## zinc-blende GeSi, Cr replacing Ge
r2SCAN results
nearest-neighbour distance dNN of Cr (neighbour: Si), charge 0: 2.40 Å
off-centre displacement of the Cr atom at charge 0: 0.15 Å
nearest-neighbour distance dNN of Cr (neighbour: Si), charge -1: 2.38 Å
off-centre displacement of the Cr atom at charge -1: 0.09 Å